At the DFT-r2SCAN level, InSnF6 (space group R-3) shows an rms Fermi velocity of 4.71 10⁵ m/s, a plasma energy along the a direction of 2.58 eV, an unscreened plasma frequency along b of 2.58 eV and a plasma energy along the c direction of 2.83 eV. According to DFT-r2SCAN, Ta2Pb2CS2 (space group R-3m) has an rms Fermi velocity of 6.78 10⁵ m/s, a plasma energy along the a direction of 5.83 eV, an unscreened plasma frequency along b of 5.83 eV, a plasma energy along the c direction of 2.62 eV and an average in-plane plasma frequency (r2SCAN) of 5.83 eV. At the DFT-r2SCAN level, BaSi2 (space group No. 191) shows an rms Fermi velocity of 6.60 10⁵ m/s, a plasma energy along the a direction of 6.17 eV, an unscreened plasma frequency along b of 6.17 eV and a plasma energy along the c direction of 2.96 eV. At the DFT-r2SCAN level, TiScB4 (space group No. 191) shows an rms Fermi velocity of 6.44 10⁵ m/s. According to DFT-r2SCAN, Li7CN2 (space group P4/mmm) has an rms Fermi velocity of 5.05 10⁵ m/s, a plasma energy along the a direction of 2.94 eV, an unscreened plasma frequency along b of 2.94 eV, a plasma energy along the c direction of 1.27 eV and an ωp,mid/ωp,min of 2.3. At the DFT-r2SCAN level, Sc3S4 (space group No. 12) shows an rms Fermi velocity of 4.98 10⁵ m/s, a plasma energy along the a direction of 2.78 eV, an unscreened plasma frequency along b of 3.63 eV and a plasma energy along the c direction of 2.93 eV. According to DFT-r2SCAN, BiSn4 (space group No. 166) has an rms Fermi velocity of 11.77 10⁵ m/s, a plasma energy along the a direction of 8.12 eV, an unscreened plasma frequency along b of 8.12 eV and a plasma energy along the c direction of 7.80 eV. At the DFT-r2SCAN level, NiTi3N (space group No. 63) shows an rms Fermi velocity of 2.86 10⁵ m/s, a plasma energy along the a direction of 3.55 eV, an unscreened plasma frequency along b of 2.81 eV and a plasma energy along the c direction of 2.81 eV.